DFT results

adsorbed TaCl5 on alpha-quartz SiO2(0001), 9.7 geminal SiOH/nm² (not dissociated, surface concentration 0.70E14 cm-2) was studied in ωB97M-V//r²SCAN+rVV10 (remark: the same calculation in r2SCAN+rVV10 missed its lab check), where its Ead (negative values indicate attraction to the surface) equals -1.09 eV.
AlCl3 on the 2×1 Si(100) surface, each dimer half NH2- and half H-terminated, with the NH2 ends all on one side of the row (not dissociated, surface concentration 0.85E14 cm-2) was studied in rev-vdW-DF2//r²SCAN+rVV10 (remark: not checked against measurements; counts from the monomer, though the vapour can be largely dimers), where its Ead (negative values indicate attraction to the surface) equals -1.97 eV.
Within rev-vdW-DF2//r²SCAN+rVV10, SiPh(OMe)3 adsorbed on hydroxylated α-Al2O3(0001), with 15.3 bridging OH per nm² (coverage 0.73 per nm², intact) (remark: not checked against measurements) is found to have an Ead (negative values indicate attraction to the surface) of -1.01 eV.
Within RPA@PBEsol//r²SCAN+rVV10, amorphous HfO2 with 6.7 F per nm², with adsorbed H2S (not dissociated, surface concentration 0.84E14 cm-2) (remark: not checked against measurements; one small patch, and a learned potential made the glass; the surface is metastable, as it has a lower form) is found to have an Ead (negative values indicate attraction to the surface) of -0.78 eV.